{"formula": "Si_Mo in a-MoN", "case": "averaged over the different sites", "xc": "RPBE on r2SCAN geometries", "remark": "not checked against measurements; a learned potential made the glass; some hops don't start from their lowest state; sites were chosen for an easy hop of the host's atom", "barrier to hop into a neighbouring Mo vacancy [eV]": 0.88}